When Sn4Pb2SiC (#82) is calculated with MS2 (remark: doubtful: it includes the strain energy of another functional's geometry), the energy of mixing from Sn2PbSi and Sn2PbC in the I-42d structure is 2.728 meV/atom.

We ran HSE06+D3(BJ) on Sb4Se3 (#62) (at 1 GPa) and found that its theoretical smallest direct gap is 1.586 eV.

When Cs2AuAs (#63) (at 4 GPa) is calculated with PBEsol, the volume is 30.0 Å³ per atom.

We ran HSE06 on Ir2CoCuAl4 (C222) (remark: without LO-TO splitting) and found that its top optical phonon is 497 cm⁻¹.

We ran LDA on ZrNiGe half-Heusler ((001) plane strained biaxially by +3%) and found that its energy relative to the unstrained cell is 26.10 meV/atom and its mean in-plane stress, positive in tension is 8.545 GPa.

We ran r2SCAN on PbGe2Si3N8 (#166) and found that its volume is 9.9 Å³ per atom.

When TaMo3 (#71) is calculated with r2SCAN, the theoretical band gap is 0.00 eV.

When Sr2AgAu3Al6 (P-6m2) is calculated with PBEsol, the longitudinal speed of sound in a polycrystal is 4.479 km/s, the transverse speed of sound in a polycrystal is 2.513 km/s and the elastic Debye temperature is 308.7 K.

When RbH (#194) is calculated with r2SCAN, the highest zone-centre vibration of the computed cell is 784.5 cm⁻¹.

When Ba2AlSi3 (Imm2) is calculated with BEEF-vdW, the density of states within about 0.2 eV of the Fermi level is 0.528 states/eV per atom.

When In2SbAlAs4 (#160) is calculated with r2SCAN, the energy of formation is -0.17 eV per atom.

When CuNi2Al3 (#123) is calculated with r2SCAN, the elastic constant C33 is 214.5 GPa, the elastic constant C44 is 127.5 GPa and the Poisson's ratio (Hill average) is 0.296.

When Zr3RuCd2 (#123) is calculated with r2SCAN-L, the density of states within about 0.2 eV of the Fermi level is 0.857 states/eV per atom.

We ran SevenNet-l3i5+D3(BJ) (machine-learned potential) on Be2Zn4S2TeSe3 (#5) (remark: without LO-TO splitting) and found that its top optical phonon is 518 cm⁻¹.

When AuGaSnS4 (#82) is calculated with PBEsol, the volume is 22.9 Å³ per atom.

When SrSnF6 (R-3) is calculated with LDA, the volume is 12.3 Å³ per atom.

When Cd3Hg2Se5 (#119) (under uniaxial strain of +2% in the [100] direction, other dimensions fixed) is calculated with HSE06, the theoretical band gap is 0.64 eV.

We ran r2SCAN on Cu2AgAu (#10) and found that its volume is 14.7 Å³ per atom.

We ran HSE06 on In2AlGaTe4 (#8) and found that its volume is 32.4 Å³ per atom.

We ran r2SCAN+D3(BJ) on β-CuI (#164) and found that its lowest optical phonon at the zone centre (negative if imaginary) is 31.70 cm⁻¹.

We ran PET-MAD-S 1.6 (machine-learned potential) on SrZrF6 (#67) and found that its volume is 13.7 Å³ per atom.

When Ta2Nb5 (#166) is calculated with BEEF-vdW, the density of states within about 0.2 eV of the Fermi level is 1.474 states/eV per atom.

When Sb2Se2Te (R-3m) (-1% uniaxial strain along [11-20]) is calculated with HSE12s+SOC, the theoretical band gap is 0.46 eV.

We ran WC on PtAu2Zn3 (#123) (lattice fixed to that of NiAu2Zn3) and found that its density of states within about 0.2 eV of the Fermi level is 0.313 states/eV per atom.

We ran r2SCAN on MnFe2S4 (#12) (remark: doubtful: it relaxed to a cell whose proportions differ from the given one's by over 8%) and found that its volume is 15.6 Å³ per atom.

When CaFeCoP2 (#119) is calculated with HSE06, the volume is 13.6 Å³ per atom.

We ran HSE06 on PdCu3 (#139) (remark: without LO-TO splitting) and found that its top optical phonon is 230 cm⁻¹.

When Sr2GaGe (Amm2) (on the lattice of Ca2GaGe) is calculated with r2SCAN (remark: doubtful), the resistivity at 300 K is 87.4 μΩ cm.

When K2InGaH4 (#38) is calculated with rSCAN, the energy of formation is -0.26 eV per atom.

We ran r2SCAN on Rb2Cu2OSe (Amm2) (remark: doubtful) and found that its hole mass (harmonic mean over directions) is 0.621 m_e.

We ran RPA@r2SCAN on Ca2CdO3 (#164) and found that its energy of formation is -2.59 eV per atom.

We ran PBEsol on LaCoH6 (#166) and found that its volume is 8.0 Å³ per atom.